DFT results

Task: estimate the r2SCAN result for TiVN2 in P6_3/mmc, #194.
Answer: maximum atomic magnetic moment μ_max 0.84 Bohr magnetons, net magnetization 0.00 T, magnitude of the spin polarisation P at the Fermi energy 0.0 % and energetic preference for ferromagnetism over the lowest-lying alternative ordering -32.3 meV per magnetic atom

Q: What does RPBE give for the (210) facet of La2PdAu in P2_1/m, #11?
A: The adsorption energy of atomic nitrogen at the GGA-RPBE level is -1.11 eV.

Q: What does r2SCAN give for ZnWO4 in I-4, #82?
A: The electron DOS mass is 2.75 m_0, the electron effective mass in the lightest direction is 2.66 m_0, the m*_e along the heaviest axis is 3.39 m_0, the splitting between the lowest and next conduction bands at the conduction band minimum is 0.23 eV, the DOS effective mass m_d* for holes is 28.27 m_0 and the effective hole mass m_h* along the direction of smallest mass is 12.51 m_0.

Q: What does r2SCAN give for LaYAl2O6 in Pmc2_1, #26?
A: The magnetic moment per atom is 0.00 μB per atom.

Q: What does r2SCAN+rVV10 give for Li3TcO5 in Pc, #7?
A: The magnetic moment per atom is 0.00 μB per atom.

Task: estimate the PBE result for the (110) facet of SrPd2P2 in I4/mmm, #139.
Answer: surface energy 0.76 J/m^2

Task: estimate the r2SCAN result for LaPtSi3 in I4mm.
Answer: density ρ 7.55 g cm⁻³, energy above the convex hull of competing phases -1 meV/atom, cohesion energy 5.61 eV per atom and Fermi-level density of states 0.25 per eV per atom

Task: estimate the r2SCAN result for Ge impurity in strained Si(001) under H (ε = −4%, Δμ_H = −0.148 eV).
Answer: surface energy per unit area 0.426 J/m^2, chemical potential at which the surface clears -1.02 eV, absolute chemical potential offset from the nearest phase boundary 0.046 eV and energy of segregation -0.0171 eV

Q: What does RPBE give for the (001) surface of ThPa9 in P4/nmm?
A: The adsorption energy of atomic oxygen at the GGA-RPBE level is -2.32 eV.

Task: estimate the r2SCAN result for LiY2CCl2 in P-3m1, #164 (face: (0 0 1)).
Answer: ⟨γ⟩_Wulff 0.65 J/m^2, Wulff area ratio A_{hkl}/A_total for the dominant form 41 %, flatness of the equilibrium crystal shape 2.1, Wulff shape elongation 1, sphericity of the Wulff shape 0.83 and E_form (5 nm NP) -1.465 eV per atom

Task: estimate the PBEsol result for Ru: the Ru(0001) surface with 3 N and 3 H added, and 1 Ru removed, structure 9bd6d5.
Answer: energy change from the start -1.38 eV

Task: estimate the r2SCAN result for the (101) facet of Pt2PdSi in I4/mcm, #140.
Answer: work function φ 5.27 eV

Task: estimate the r2SCAN+rVV10 result for TlCaCl3 in Pnma, #62.
Answer: atomic volume 28.4 Å3/atom

Q: What does r2SCAN give for PrPd2Ga in Pnma, #62?
A: The formation energy is -0.87 eV per atom.

Q: What does r2SCAN give for CaRuSi in Pnma, #62?
A: The magnetic moment per atom is 0.00 μB per atom.

Task: estimate the r2SCAN result for Ni9Si4B2 in I-42m.
Answer: density ρ 7.25 g cm⁻³, energy above the convex hull of competing phases -3 meV/atom, cohesion energy 5.32 eV per atom and Fermi-level density of states 0.33 per eV per atom